[mBEEF] K2Ca2I5Br (Amm2): energy of mixing from KCaBr3 and KCaI3 in the Cmcm structure = -2.038 meV/atom